The 12 Zn atoms in amorphous indium gallium zinc oxide with an atomic ratio of In:Ga:Zn = 2:3:1 (quenched structure 3, no defects) was studied in r2SCAN (remark: not checked against measurements; a learned potential made the glass), where its standard deviation over atoms of the initial-state Zn 1s shift equals 0.24 eV, its lowest initial-state Zn 1s binding-energy shift (relative to their mean) equals -0.53 eV and its highest initial-state Zn 1s binding-energy shift (relative to their mean) equals 0.49 eV.